| Formula | Symmetry | Functional | Result |
|---|---|---|---|
| Y5Al2Bi | I4/mcm | r2SCAN | wavelength at the reflectance minimum 460 nm; reflectivity at the bottom of the spectral dip 36 % |
| LaPdAgSn2 intermetallic | P4/nmm, tetragonal | r2SCAN | bulk modulus B 88 GPa |
| Sc2Pt5Ga intermetallic | Pbam, orthorhombic | r2SCAN | L* 82; CIE a* -2; CIE 1976 b* coordinate 1; C* (CIELAB color) 2 |
| Na2Mg2(C2O4)3·2H2O | P21/c, monoclinic | r2SCAN + spin-orbit coupling | spin splitting ΔEVB 0.00 meV; spin-splitting parameter α of the valence band 0.00 eV Å; conduction-band spin splitting 0.00 meV; linear spin-splitting coefficient of the conduction band 0.00 eV Å |
| Pd5Ag2Au2 intermetallic | P-1, triclinic | r2SCAN | reflectance at 450 nm 54 %; reflectance at 550 nm 59 %; reflectance at 633 nm 61 %; reflectance at 650 nm 62 % |
| C8H8CuN6O4 | P21/c | r2SCAN+rVV10 | total magnetic moment per atom 0.0 Bohr magnetons per atom |
| AuIn8Sn2 intermetallic | C2/m, monoclinic | r2SCAN | elastic modulus c46 -2.6 GPa |
| silver palladium fluoride (AgPdF6) | P-1, triclinic | r2SCAN | Ag 4d PDOS per atom integrated over occupied states 9.3; band center ε_4d − E_VBM of occupied Ag states -2.42 eV; Pd 4d PDOS per atom integrated over occupied states 7.5; band center ε_4d − E_VBM of occupied Pd states -3.78 eV; F 2p PDOS per atom integrated over occupied states 5.5; band center ε_2p − E_VBM of occupied F states -3.28 eV |